Computed values

compound; symmetry; system; theory; remark; result
TiMo2S2Se4; P3m1; -; HSE06+D3(BJ); -; density of states within about 0.2 eV of the Fermi level 0.137 states/eV per atom
Ba₂In; P6̄2m; -; HSE12; doubtful; density of states within about 0.2 eV of the Fermi level 0.827 states/eV per atom
Ca₈Pd; Fm3̄m; -; vdW-DF-cx; doubtful; density of states within about 0.2 eV of the Fermi level 0.960 states/eV per atom
CoIrMnSn; F4̄3m; -; TPSS; -; "density of states within about 0.2 eV of the Fermi level 0.281 states/eV per atom; mean Fermi velocity 5.974 10⁵ m/s; spin polarisation near the Fermi level 83.89 %; largest spin moment on one atom 3.419 μB"
Y5ScGa2O2; Amm2; +1.5% shear strain between [010] and [100]; GAM; -; density of states within about 0.2 eV of the Fermi level 0.776 states/eV per atom
C49 Si₂Zr; -; +1% biaxial strain in the (010) plane; MVS; -; density of states within about 0.2 eV of the Fermi level 0.215 states/eV per atom
CuNbSe₃; R3̄; -; DFT-PBEsol; -; density of states within about 0.2 eV of the Fermi level 0.406 states/eV per atom
VPd6In; P4/mmm; -; DFT-r2SCAN; -; "density of states within about 0.2 eV of the Fermi level 0.618 states/eV per atom; spin polarisation near the Fermi level 37.88 %; shear modulus (Hill average) 65.04 GPa; Young's modulus (Hill average) 173.1 GPa; elastic constant C11 226.4 GPa; elastic constant C12 150.6 GPa"
InMg₂Y₃; Cmmm; -; DFT-PBEsol; -; density of states within about 0.2 eV of the Fermi level 0.927 states/eV per atom
AsPdRh; P6̄2m; -; r²SCAN-L; -; density of states within about 0.2 eV of the Fermi level 0.286 states/eV per atom
Ba2SrAlO; P4/mmm; on the lattice of Ba2SrInO; WC; -; density of states within about 0.2 eV of the Fermi level 0.759 states/eV per atom
C₃Cr₂Y₂; C2/m; +2% biaxial strain in the (001) plane, other dimensions held; DFT (LDA); -; density of states within about 0.2 eV of the Fermi level 0.693 states/eV per atom